{"compound": "Pd7IrS8", "space_group": "P-4, No. 81", "method": "r²SCAN", "shear modulus [GPa]": 36, "Young's modulus [GPa]": 100}
{"compound": "Sm5Pt2Bi", "space_group": "I4/mcm, No. 140", "method": "r²SCAN", "density [g/cm³]": 10.17, "energy above competing phases [meV/atom]": 13, "states at Fermi level [per eV per atom]": 0.79}
{"compound": "OsC2O2I2", "space_group": "Pbca, No. 61", "method": "r²SCAN", "magnetic moment [μB/atom]": 0.00}
{"compound": "CaSi2B2O8", "space_group": "Pnma", "system": "(100) surface", "method": "r²SCAN", "surface energy [J/m2]": 0.75}
{"compound": "MgGe4Te2", "space_group": "R-3m, No. 166", "method": "r2SCAN+rVV10", "magnetic moment [μB/atom]": 0.00}
{"compound": "CsRb2", "space_group": "Fd-3m, No. 227", "method": "r²SCAN", "density [g/cm³]": 1.57, "energy above competing phases [meV/atom]": 13, "cohesive energy [eV/atom]": 0.72, "states at Fermi level [per eV per atom]": 0.87}
{"compound": "cuprite (Cu2O)", "measured": "formation enthalpy -168.6 kJ/mol (cuprite, 298 K)", "method": "HSE06+D3", "formation energy [eV/atom]": -0.37}
{"compound": "MgNiInTaO6", "space_group": "R3, No. 146", "method": "r²SCAN", "remark": "the magnetic order is undecided", "largest atomic moment [μB]": 1.64, "magnetisation [T]": 0.21, "lead of parallel spins over the best other order [meV per magnetic atom]": 0.0}
{"compound": "Lu5Si3C", "space_group": "P63/mcm", "system": "(11-22) surface", "method": "r²SCAN", "work function [eV]": 3.37}
{"compound": "LaRhSi", "space_group": "P4/nmm, No. 129", "system": "(001) surface plane", "method": "r²SCAN", "surface energy [J/m2]": 0.40}
{"compound": "CaCo(BO3)2", "space_group": "R-3, No. 148", "method": "r²SCAN", "volume [Å³/atom]": 9.8}
{"compound": "La2MnTiO6", "space_group": "P21/c", "method": "r2SCAN+U", "calculated band gap [eV]": 2.22}
{"compound": "ZnMo2O7", "space_group": "P21/c, No. 14", "method": "r²SCAN", "magnetic moment [μB/atom]": 0.00}
{"compound": "Zr6Ge2Si9P", "space_group": "P-1", "method": "r²SCAN", "formation energy [eV/atom]": -0.66}
{"compound": "BaSrTeO5", "space_group": "Pnma, No. 62", "method": "HSE06", "calculated band gap [eV]": 3.60}
{"compound": "stannite Ag2CdGeSe4", "system": "(001) surface plane", "method": "r²SCAN", "surface energy [J/m2]": 0.23}